Computed values

| formula | space group | method | bulk modulus K [GPa] |
|---|---|---|---|
| Zn2BiSb3 | P2_1/c | DFT-r2SCAN | 42 |
| weberite-type Y3TaO7 | C222_1 | DFT-r2SCAN | 148 |
| Ti3Ni11H2 | Cmmm | DFT-r2SCAN | 212 |
| KGeTaO5 | Pna21 | DFT-r2SCAN | 70 |